HSE06 on r2SCAN geometries run on fluorinated monoclinic HfO2(001), with 7.6 bridging F per nm², recoil ejection of Hf from the surface, kick 50° from the outward normal at a random open azimuth to the Hf atom, which has 4 Hf-O and 2 Hf-F bonds to the surface and lies 1.13 Å below the highest atom, 1.06 nm² cell at 0 K (remark: not checked against measurements) finished: frozen-atom removal energy (to take neutral Hf far away with every atom frozen) = 25.63 eV